Relaxed structures from a DFT study of O on S's site at the perfect screw dislocation in ZnS (F-43m)

They can include metastable forms and reference structures, such as a clean host or a free molecule. Learned potentials proposed many of the starting structures, and made any amorphous part.

The defect in the dipole's cell (OS287Zn288, charge -1), relaxed in r2SCAN:
576
Lattice="20.1315 -18.6379 1.9058 19.5898 18.6379 -1.9058 0 0 15.2456" pbc="T T T"
S 11.766 8.88 -0.843
Zn 27.189 9.745 -0.748
S 16.172 5.772 -0.583
S 22.78 5.858 -0.558
S 24.982 8.975 -0.605
Zn 13.966 9.639 -0.606
Zn 18.363 6.577 -0.521
S 18.37 8.907 -0.496
Zn 20.56 9.712 -0.493
S 13.98 11.958 -0.492
S 20.554 12.041 -0.355
Zn 16.154 12.771 -0.353
Zn 22.744 12.841 -0.412
S 22.697 15.169 -0.18
S 16.122 15.094 -0.094
Zn 18.291 15.907 -0.082
S 1.881 -0.377 0.18
Zn 4.061 0.43 0.225
Zn 37.172 0.352 0.27
Zn 11.908 -2.746 0.388
S 34.989 -0.456 0.368
S 8.467 -0.349 0.412
S 4.034 2.755 0.447
Zn 32.73 3.442 0.637
Zn 6.225 3.54 0.62
Zn 30.566 0.32 0.673
S 6.23 5.868 0.668
S 29.849 -3.549 0.796
S 30.525 2.667 0.821
S 32.717 5.781 0.783
Zn 8.442 6.609 0.894
Zn 29.722 -5.831 0.985
Zn 28.303 6.612 1.004
Zn 10.665 9.67 1.041
Zn 9.793 -5.761 1.127
S 10.657 2.677 1.065
S 28.293 8.947 1.128
Zn 10.632 0.349 1.16
Zn 26.089 3.535 1.172
S 12.864 5.763 1.156
S 26.091 5.863 1.194
S 7.591 -6.557 1.316
S 28.3 -0.257 1.266
Zn 12.868 3.43 1.276
Zn 15.064 6.541 1.312
S 15.072 8.869 1.311
Zn 23.869 9.745 1.32
S 9.801 -3.431 1.361
S 17.284 2.679 1.434
S 23.893 2.757 1.387
S 19.476 5.816 1.387
Zn 21.667 6.62 1.354
S 21.673 8.949 1.402
Zn 17.261 9.672 1.413
Zn 19.472 3.487 1.46
S 17.259 12 1.546
S 23.862 12.075 1.471
Zn 5.291 -2.66 1.648
S 15.12 -0.464 1.554
Zn 17.3 0.35 1.624
Zn 23.896 0.436 1.552
Zn 19.442 12.807 1.569
Zn 28.154 -2.494 1.667
S 21.722 -0.38 1.659
Zn 31.791 -2.827 1.823
S 19.401 15.133 1.802
Zn 21.58 15.942 1.758
S 19.636 -3.516 2.009
Zn 21.807 -2.699 1.977
S 26.162 -3.463 2.061
Zn 15.238 -2.768 2.052
S 5.168 -0.353 2.113
S 38.306 -0.41 2.145
Zn 0.768 0.395 2.108
Zn 19.751 -15.156 2.326
S 17.516 -6.641 2.335
S 24.139 -6.567 2.343
Zn 19.703 -5.842 2.267
S 13.073 -3.562 2.298
Zn 33.85 0.309 2.32
Zn 7.34 0.45 2.322
S 17.559 -15.954 2.375
S 19.749 -12.823 2.428
Zn 21.944 -12.027 2.44
S 21.948 -9.693 2.419
Zn 17.527 -8.972 2.441
Zn 26.355 -5.814 2.449
Zn 15.331 -12.088 2.531
Zn 24.147 -8.905 2.489
Zn 13.102 -5.875 2.546
S 31.661 -0.505 2.512
S 33.836 2.655 2.515
S 7.337 2.769 2.537
S 15.331 -9.756 2.575
S 28.576 -9.696 2.696
Zn 31.615 6.583 2.714
Zn 29.426 3.485 2.762
S 9.548 5.811 2.831
Zn 10.906 -8.919 2.861
S 30.805 -6.653 2.925
Zn 9.542 3.477 2.928
S 29.409 5.821 2.883
S 10.902 -6.586 2.986
Zn 11.76 6.552 3.039
S 11.764 8.879 2.976
S 27.192 2.811 3.082
Zn 24.981 6.645 3.116
Zn 27.19 9.746 3.061
S 11.8 -0.522 3.211
Zn 27.149 0.509 3.184
S 13.973 2.643 3.212
S 16.172 5.772 3.23
S 22.783 5.855 3.249
S 24.984 8.974 3.202
Zn 13.963 9.647 3.206
Zn 32.992 -5.883 3.305
Zn 6.473 -5.781 3.255
Zn 16.167 3.44 3.324
Zn 22.778 3.528 3.294
Zn 18.364 6.576 3.291
S 18.37 8.907 3.318
Zn 20.561 9.711 3.32
S 13.965 11.968 3.315
Zn 8.586 -2.617 3.421
Zn 13.975 0.303 3.415
S 20.59 2.721 3.37
Zn 22.744 12.841 3.401
S 6.417 -3.445 3.507
S 24.996 -0.333 3.481
Zn 20.604 0.395 3.547
S 20.553 12.04 3.459
Zn 16.144 12.773 3.459
S 18.427 -0.42 3.554
S 22.694 15.168 3.637
S 32.993 -3.581 3.657
Zn 35.143 -2.769 3.74
S 16.118 15.096 3.725
Zn 18.289 15.907 3.733
S 22.891 -3.484 3.922
Zn 18.522 -2.737 3.893
Zn 25.031 -2.633 3.909
S 16.352 -3.551 3.974
S 1.883 -0.376 3.992
Zn 4.062 0.431 4.037
Zn 37.182 0.356 4.081
S 20.867 -15.914 4.219
S 20.816 -6.606 4.19
Zn 16.404 -5.872 4.236
Zn 23.008 -5.814 4.22
Zn 11.91 -2.745 4.2
S 34.999 -0.451 4.178
S 8.467 -0.348 4.225
Zn 16.442 -15.192 4.302
Zn 23.057 -15.116 4.262
S 23.056 -12.784 4.349
Zn 18.636 -12.066 4.341
S 18.637 -9.732 4.346
Zn 20.831 -8.939 4.317
S 4.034 2.756 4.259
S 16.44 -12.857 4.422
S 25.26 -9.664 4.414
S 14.216 -6.655 4.44
S 27.479 -6.557 4.409
Zn 6.226 3.54 4.431
Zn 32.733 3.451 4.449
Zn 25.255 -11.998 4.465
Zn 14.221 -8.981 4.494
Zn 30.564 0.339 4.489
S 6.23 5.869 4.48
Zn 27.473 -8.898 4.57
S 29.845 -3.553 4.631
S 30.524 2.68 4.632
S 32.718 5.788 4.595
S 12.014 -9.72 4.737
Zn 8.441 6.609 4.707
Zn 29.707 -5.831 4.805
Zn 28.305 6.621 4.817
Zn 9.795 -5.76 4.938
S 10.657 2.678 4.879
S 28.295 8.955 4.94
Zn 10.662 9.673 4.858
Zn 10.633 0.35 4.972
Zn 26.073 3.574 5.003
S 12.862 5.769 4.973
S 26.087 5.892 5.013
S 7.593 -6.556 5.126
S 28.293 -0.244 5.07
Zn 12.867 3.434 5.089
Zn 15.063 6.545 5.123
S 15.069 8.873 5.121
Zn 23.873 9.741 5.13
S 9.803 -3.43 5.173
S 17.288 2.677 5.245
S 23.886 2.771 5.204
S 19.48 5.813 5.197
Zn 21.672 6.617 5.164
S 21.677 8.946 5.212
Zn 17.259 9.674 5.225
Zn 19.477 3.484 5.27
S 23.864 12.072 5.28
Zn 28.131 -2.484 5.446
S 15.124 -0.464 5.366
Zn 17.305 0.348 5.436
Zn 23.877 0.452 5.374
S 17.253 12.002 5.358
Zn 19.437 12.808 5.38
Zn 5.289 -2.66 5.462
S 21.711 -0.377 5.475
Zn 31.781 -2.814 5.64
S 19.388 15.133 5.623
Zn 21.57 15.941 5.574
S 19.617 -3.518 5.824
Zn 21.78 -2.695 5.798
S 26.144 -3.455 5.865
Zn 15.243 -2.768 5.864
S 5.167 -0.352 5.926
Zn 0.77 0.396 5.92
S 38.309 -0.41 5.958
Zn 19.755 -15.153 6.138
S 17.513 -6.641 6.147
Zn 19.699 -5.843 6.081
S 13.076 -3.56 6.11
Zn 33.856 0.314 6.127
Zn 7.34 0.453 6.134
S 17.564 -15.95 6.187
S 19.75 -12.821 6.24
S 21.947 -9.692 6.231
S 24.132 -6.566 6.154
Zn 15.332 -12.084 6.343
Zn 21.945 -12.026 6.252
Zn 17.526 -8.971 6.254
Zn 24.146 -8.904 6.301
Zn 26.344 -5.808 6.262
S 31.663 -0.497 6.318
S 33.838 2.659 6.325
S 7.337 2.772 6.35
S 15.331 -9.753 6.387
Zn 13.104 -5.873 6.358
S 28.575 -9.695 6.508
Zn 31.616 6.587 6.527
Zn 29.425 3.492 6.575
S 9.548 5.817 6.645
Zn 10.909 -8.915 6.673
S 30.796 -6.649 6.744
Zn 9.543 3.482 6.741
S 29.41 5.826 6.695
S 10.903 -6.582 6.798
S 11.756 8.897 6.8
S 27.189 2.824 6.894
Zn 11.757 6.567 6.855
Zn 24.98 6.651 6.942
Zn 27.191 9.748 6.875
S 11.8 -0.522 7.022
Zn 27.14 0.525 6.986
S 13.975 2.642 7.021
S 16.174 5.772 7.039
S 24.984 8.979 7.019
Zn 13.961 9.648 7.018
Zn 32.984 -5.879 7.12
Zn 6.475 -5.781 7.066
Zn 16.168 3.44 7.132
Zn 22.777 3.532 7.116
S 22.783 5.858 7.066
Zn 18.366 6.575 7.099
S 18.373 8.905 7.125
Zn 20.564 9.71 7.128
S 13.961 11.969 7.124
Zn 8.588 -2.617 7.231
Zn 13.977 0.302 7.225
S 20.591 2.723 7.186
Zn 22.746 12.839 7.21
S 6.419 -3.446 7.317
S 24.991 -0.324 7.291
S 20.556 12.039 7.266
Zn 16.139 12.776 7.272
S 18.429 -0.419 7.37
Zn 20.606 0.397 7.37
S 22.697 15.167 7.444
S 32.977 -3.575 7.474
Zn 35.133 -2.768 7.557
S 16.081 15.097 7.557
Zn 18.26 15.904 7.553
S 22.877 -3.483 7.733
Zn 18.524 -2.736 7.717
Zn 25.009 -2.625 7.712
S 16.354 -3.549 7.79
S 1.88 -0.376 7.806
Zn 4.06 0.432 7.85
Zn 37.182 0.357 7.892
S 20.869 -15.913 8.031
S 20.816 -6.605 8.003
Zn 16.405 -5.871 8.05
Zn 23.008 -5.812 8.035
Zn 11.911 -2.745 8.011
S 34.998 -0.448 7.988
S 8.467 -0.348 8.036
Zn 16.445 -15.19 8.113
Zn 23.059 -15.114 8.075
Zn 20.833 -8.937 8.131
S 4.035 2.758 8.072
S 16.442 -12.855 8.234
S 23.057 -12.783 8.161
Zn 18.638 -12.064 8.153
S 18.639 -9.731 8.158
S 25.259 -9.662 8.225
S 27.472 -6.554 8.217
Zn 6.226 3.546 8.244
Zn 25.256 -11.996 8.277
Zn 14.222 -8.979 8.307
S 14.217 -6.653 8.253
Zn 30.569 0.341 8.296
Zn 32.734 3.452 8.26
S 6.233 5.876 8.292
Zn 27.47 -8.894 8.38
S 30.526 2.681 8.441
S 32.719 5.789 8.406
S 12.015 -9.717 8.549
Zn 8.443 6.622 8.52
Zn 29.698 -5.843 8.63
S 29.828 -3.563 8.559
Zn 28.305 6.618 8.633
S 10.658 2.678 8.689
Zn 10.655 9.709 8.687
Zn 9.796 -5.76 8.75
Zn 10.633 0.35 8.783
Zn 26.082 3.557 8.834
S 12.866 5.765 8.778
S 26.089 5.88 8.833
S 28.295 8.951 8.754
S 7.594 -6.555 8.939
S 28.295 -0.228 8.857
Zn 12.869 3.432 8.897
Zn 15.065 6.544 8.932
S 15.074 8.871 8.928
Zn 23.871 9.745 8.944
S 9.803 -3.429 8.984
S 23.89 2.769 9.023
S 19.478 5.816 9.009
Zn 21.669 6.62 8.978
S 21.675 8.949 9.024
Zn 17.263 9.673 9.032
S 17.286 2.679 9.057
Zn 19.474 3.486 9.083
S 23.864 12.075 9.092
Zn 28.076 -2.454 9.204
S 15.122 -0.464 9.177
Zn 17.302 0.35 9.248
Zn 23.89 0.45 9.201
S 17.259 11.999 9.162
Zn 19.442 12.806 9.188
Zn 5.291 -2.66 9.271
S 21.722 -0.377 9.294
S 19.396 15.132 9.422
Zn 21.576 15.941 9.379
Zn 31.792 -2.802 9.458
S 19.634 -3.513 9.644
Zn 21.805 -2.694 9.632
S 26.122 -3.453 9.657
Zn 15.241 -2.768 9.677
S 5.168 -0.353 9.737
Zn 0.764 0.395 9.734
S 38.3 -0.411 9.773
Zn 19.757 -15.152 9.95
Zn 19.703 -5.839 9.896
S 13.075 -3.561 9.922
Zn 33.857 0.316 9.938
Zn 7.34 0.453 9.944
S 17.565 -15.949 9.998
S 21.952 -9.688 10.044
S 17.517 -6.639 9.96
S 24.14 -6.561 9.967
S 19.753 -12.819 10.052
Zn 21.949 -12.023 10.065
Zn 17.528 -8.969 10.066
Zn 24.152 -8.898 10.116
Zn 26.355 -5.802 10.083
S 31.665 -0.493 10.126
S 33.838 2.659 10.136
Zn 15.334 -12.083 10.155
S 15.332 -9.752 10.199
Zn 13.104 -5.874 10.171
S 7.337 2.772 10.16
S 28.577 -9.68 10.32
Zn 31.615 6.581 10.34
Zn 29.428 3.478 10.392
Zn 10.908 -8.917 10.486
S 9.549 5.816 10.453
S 29.41 5.814 10.509
S 10.903 -6.583 10.61
S 30.781 -6.606 10.587
Zn 9.543 3.481 10.55
S 11.769 8.883 10.595
S 27.203 2.779 10.717
Zn 11.761 6.557 10.66
Zn 27.19 9.746 10.687
S 11.8 -0.522 10.833
Zn 27.18 0.467 10.827
S 13.974 2.641 10.832
S 16.173 5.772 10.85
Zn 24.978 6.649 10.754
S 24.983 8.977 10.832
Zn 13.968 9.648 10.826
Zn 32.983 -5.885 10.929
Zn 6.475 -5.781 10.877
Zn 16.167 3.44 10.944
Zn 22.773 3.533 10.929
S 22.781 5.859 10.878
Zn 18.364 6.577 10.912
S 18.372 8.907 10.937
Zn 20.562 9.711 10.94
S 13.973 11.967 10.931
Zn 8.588 -2.617 11.042
Zn 13.975 0.302 11.036
S 20.588 2.724 10.998
Zn 22.745 12.841 11.022
S 6.419 -3.445 11.128
S 25.012 -0.335 11.113
S 20.556 12.04 11.077
Zn 16.149 12.77 11.077
S 18.427 -0.418 11.181
Zn 20.604 0.399 11.18
S 32.891 -3.592 11.323
S 16.109 15.093 11.338
S 22.697 15.168 11.253
Zn 18.28 15.905 11.35
Zn 35.061 -2.779 11.393
Zn 18.523 -2.735 11.527
S 16.354 -3.55 11.601
S 22.929 -3.474 11.561
Zn 25.088 -2.634 11.569
S 1.88 -0.377 11.615
Zn 37.166 0.347 11.708
Zn 4.06 0.432 11.659
S 20.869 -15.912 11.844
S 20.824 -6.6 11.815
Zn 23.017 -5.805 11.848
Zn 11.909 -2.746 11.823
S 34.978 -0.458 11.806
S 8.467 -0.348 11.847
Zn 16.446 -15.19 11.924
Zn 23.059 -15.109 11.886
Zn 20.837 -8.934 11.941
Zn 16.404 -5.871 11.862
S 4.035 2.758 11.882
S 16.443 -12.855 12.045
S 23.066 -12.775 11.973
Zn 18.639 -12.063 11.964
S 18.642 -9.729 11.969
S 25.286 -9.638 12.036
S 27.539 -6.484 12.024
Zn 25.265 -11.976 12.088
Zn 14.221 -8.982 12.119
S 14.217 -6.655 12.065
Zn 30.571 0.317 12.123
Zn 32.732 3.439 12.076
Zn 6.226 3.546 12.053
S 6.233 5.875 12.101
Zn 27.5 -8.836 12.19
S 32.717 5.778 12.218
S 30.526 2.656 12.256
Zn 8.443 6.622 12.325
S 12.014 -9.723 12.361
Zn 28.303 6.613 12.442
Zn 29.775 -5.615 12.454
S 10.657 2.678 12.5
Zn 10.667 9.69 12.471
Zn 9.794 -5.76 12.562
Zn 10.632 0.349 12.594
Zn 26.082 3.55 12.633
S 12.865 5.763 12.589
S 26.089 5.873 12.639
S 28.294 8.947 12.564
O 29.931 -3.715 12.705
S 28.351 -0.424 12.65
Zn 12.868 3.43 12.709
Zn 15.064 6.543 12.743
S 15.074 8.87 12.74
S 7.593 -6.556 12.75
S 9.802 -3.43 12.796
S 23.888 2.765 12.83
S 19.476 5.816 12.821
Zn 21.667 6.62 12.79
S 21.673 8.95 12.837
Zn 17.262 9.673 12.845
Zn 23.869 9.745 12.756
S 17.284 2.679 12.868
Zn 19.471 3.487 12.894
S 23.862 12.075 12.904
S 15.121 -0.464 12.988
Zn 23.89 0.446 13.005
S 17.26 12 12.975
Zn 19.442 12.807 13
Zn 5.291 -2.66 13.082
Zn 28.435 -2.705 13.077
S 21.72 -0.377 13.101
Zn 17.3 0.351 13.059
S 19.399 15.133 13.231
Zn 21.579 15.941 13.19
Zn 31.612 -2.969 13.303
Zn 21.804 -2.695 13.431
S 19.635 -3.514 13.451
S 26.294 -3.449 13.471
Zn 15.24 -2.768 13.488
S 5.168 -0.353 13.547
Zn 0.764 0.394 13.543
S 38.302 -0.412 13.581
Zn 19.704 -5.84 13.705
S 13.074 -3.562 13.734
S 17.558 -15.957 13.811
Zn 19.75 -15.156 13.761
S 17.517 -6.641 13.771
S 24.152 -6.56 13.775
Zn 33.813 0.271 13.758
Zn 7.34 0.452 13.755
S 19.752 -12.822 13.863
Zn 21.947 -12.024 13.874
S 21.955 -9.689 13.853
Zn 17.527 -8.971 13.877
Zn 24.156 -8.899 13.922
Zn 26.362 -5.799 13.876
S 31.628 -0.573 13.95
Zn 15.33 -12.089 13.967
S 15.331 -9.756 14.011
Zn 13.102 -5.875 13.982
S 33.824 2.629 13.951
S 7.336 2.771 13.97
S 28.581 -9.681 14.125
Zn 31.612 6.577 14.149
Zn 29.424 3.471 14.198
Zn 10.907 -8.919 14.297
S 9.548 5.814 14.262
S 29.407 5.808 14.317
S 10.902 -6.585 14.421
S 30.823 -6.637 14.355
Zn 9.542 3.48 14.361
S 27.207 2.743 14.497
Zn 11.76 6.554 14.471
S 11.799 -0.523 14.644
Zn 27.2 0.419 14.568
S 13.973 2.641 14.644
Zn 24.977 6.647 14.56
Zn 6.474 -5.781 14.689
Zn 22.773 3.531 14.736
Zn 33.006 -5.892 14.754
Zn 13.974 0.302 14.848
S 20.587 2.724 14.808
Zn 16.166 3.441 14.756
S 6.418 -3.446 14.939
Zn 8.587 -2.617 14.854
S 25.019 -0.352 14.904
S 18.426 -0.418 14.991
Zn 20.602 0.398 14.987
S 32.987 -3.592 15.088
Zn 35.132 -2.774 15.173
S 22.935 -3.482 15.348
Zn 18.522 -2.736 15.334
Zn 25.098 -2.655 15.315
S 16.352 -3.55 15.41
S 20.824 -6.604 15.624
S 20.866 -15.915 15.654
Zn 16.43 -15.205 15.736
Zn 23.056 -15.115 15.697
Zn 16.403 -5.872 15.671
Zn 23.019 -5.812 15.653
S 23.057 -12.784 15.783
Zn 18.633 -12.069 15.774
S 18.64 -9.734 15.779
S 25.265 -9.662 15.848
Zn 20.835 -8.938 15.75
S 27.488 -6.554 15.839
S 16.437 -12.866 15.856
Zn 25.256 -11.996 15.899
Zn 14.22 -8.983 15.929
S 14.216 -6.656 15.875
Zn 27.477 -8.893 16.003
S 12.013 -9.725 16.171
